First-principles data

Within r2SCAN, ordered Hf0.5Zr0.5O2 [P-1] is found to have a density of 7.93 g/cm³, an energy above competing phases of 1 meV/atom and a cohesive energy of 7.68 eV/atom.
Within r2SCAN, Nb5Ga3 [I4/mcm] is found to have a shear modulus of 84 GPa and a Young's modulus of 218 GPa.
Within RPBE, RuTa8 [R-3] (slab: large) is found to have an adsorption energy of H by RPBE of -0.88 eV, an adsorption energy of N by RPBE of -2.68 eV and an adsorption energy of H less that of N by RPBE of 1.801 eV.
Within an optimally tuned hybrid (PBE-based, with a spin-orbit correction), GeSiS4 [I-4] is found to have a calculated excess of the least direct gap over the band gap, by the optimally tuned hybrid of 0.24 eV.
NbThN3 [Cmcm] was studied in HSE06, where its calculated least direct gap equals 1.96 eV and its calculated band gap with spin-orbit coupling equals 1.97 eV.
CdAsP [C2] was studied in r2SCAN+rVV10, where its density equals 5.17 g/cm³, its energy above competing phases equals 15 meV/atom and its cohesive energy equals 2.79 eV/atom.
an Al8In3CrSb12(001) slab [P1] was studied in r2SCAN+rVV10, where its surface energy equals 0.8 J/m².
Within HSE06, ScSbSe3 [R3m] is found to have a calculated least direct gap of 1.11 eV and a calculated band gap with spin-orbit coupling of 0.86 eV.